DFT results

When I diffusing interstitially in TiSi (titanium monosilicide) in Pnma (resting state: I_Si + kicked-out Si) is calculated with RPBE on rescaled r2SCAN geometries (remark: not checked against measurements; the lowest interstitial has a host atom off its site, which may take a high barrier to reach; in the undisturbed crystal it would dissolve less, bind to vacancies much more strongly and perhaps move faster; the small cell strains the interstitial, raising its energy; the small cell strains the saddle, raising its energy), the migration barrier for 3D diffusion without ZPE correction is 2.33 eV and the ZPE-corrected 3D migration barrier (ZPE from r2SCAN) is 2.32 eV.
When an AbC BaC-stacked antiparallel heterobilayer of MgCl2 on SnS2 (sites labeled bottom to top, uppercase for anions and lowercase for cations, strained to the same lattice parameter) is calculated with rev-vdW-DF2 (remark: not checked against measurements), the energy of the valence band top measured from the vacuum level above is -6.802 eV and the CBM energy referenced to the top-surface vacuum level is -5.339 eV.
When transition state 2 for oxidative attack of aqueous H2O2 on the Ge-Si bond of the SiGe model cluster GeH2(SiH3)-SiH3 (1 further explicit water, etchant at 1 mol/L, multistep oxidation; at this point: Ge-O forms, Ge-Si breaks and O-O breaks) is calculated with ωB97M-V/SMD//B3LYP-D4, the WBI of the Ge–Si bond to the leaving group is 0.85, the intrinsic atomic orbital partial charge on the central germanium atom is 0.02 e, the IAO charge q(Si) of the leaving atom is 0.59 e and the Wiberg bond index (WBI) for the incipient Ge–O bond is 0.09.
We ran RPBE on a single Ge adatom on bare NiAl(110) (remark: not checked against measurements) and found that its E_b of the adatom relative to the free atom (negative = bound) is -3.446 eV.
When N-vacancy defect near the interface between Si3N4 and GaN(1-100) (distance into GaN from interface 2: 0.5 Å, first coordination shell of 3 Ga and 1 Si) is calculated with DFT (r2SCAN) (remark: one site in one model; includes a wider rearrangement of the stack; involves a charge at which the stack's own anions bond to each other; not converged with the cell's size; the same calculation in HSE06 missed its lab check), the effective correlation energy U_eff at charge state +2 is -0.79 eV.
We ran DD-PBE0 on HSE06 geometries on C_O–C_O in beta-gallium oxide in C2/m (charge +1, spin 1/2, on the O site with 3 Ga at a mean 1.91 Å and the O site with 3 Ga at a mean 1.91 Å, about Ci symmetry, nucleus: O with 3 Ga at 1.81 to 1.95 Å, 3.36 Å from the atom with the most spin, mean of 2 alike) and found that its ¹⁷O isotropic hyperfine coupling constant is -8.57 MHz, its A_dip(¹⁷O) (A∥ = A_iso + 2A_dip) is -2.80 MHz, its ¹⁷O quadrupole coupling constant is 6.75 MHz and its atomic spin population (Voronoi partitioning) is 0.015 electrons.
When an O atom (neighbours Zn at 2.04 Å (which has 4 O), Zn at 2.09 Å (4 O), In at 2.11 Å (5 O), In at 2.15 Å (6 O)) in amorphous In-Zn oxide (In:Zn = 1:2) (defect-free, quenched sample 3) is calculated with LAK ΔSCF on r2SCAN geometries (remark: not checked against measurements; a learned potential made the glass), the ΔBE(O 1s) relative to the O mean in the defect-free film is 0.09 eV.
When Cu_i–Ca_Al in corundum (alumina) (most favourable atomic arrangement for each defect charge) is calculated with hybrid DFT (HSE06) (remark: the supercell may bias an open shell's anisotropy; not checked against measurements), the change in formation energy per unit tensile biaxial strain in the (001) plane for charge state +2 with the Fermi level at the valence band maximum is -350 meV/%, the minimum ∂E_form/∂ε over orientations, uniaxial tension along [100] with lateral relaxation, charge state +2, Fermi level at E_v is -137 meV/% and the upper limit over orientations of the formation energy vs. tensile strain slope, uniaxial stress along [100], charge +2, Fermi energy at the valence band edge is -113 meV/%.